DFT results

| Crystal | Symmetry | Functional | Remark | Energy relative to the I4mm structure [meV/atom] |
|---|---|---|---|---|
| rock-salt tin monophosphide | Fm-3m | r²SCAN | doubtful: it includes the strain energy of another functional's geometry | 5.31 |
| tetragonal ordered PbZr0.5Ti0.5O3 | P4mm | GGA-PBEsol | - | -7.16 |